First-principles data

Ir(111), with a quarter layer of O in fcc hollows (2×2), Cl atom (bonded to P; one of 3 alike) of intact adsorbed PCl3, coverage 0.98 per nm²
functional: r²SCAN on r²SCAN+rVV10 geometries
remark: at best metastable, as a reacted form is lower
ground-state Bader charge of Cl: -0.53 e
Bader atomic charge q(Cl) in the core-hole final state, hole charge counted: 0.04 e
screening electrons gained by the adsorbate with the core hole (Bader count, which overstates charge transfer): 0.65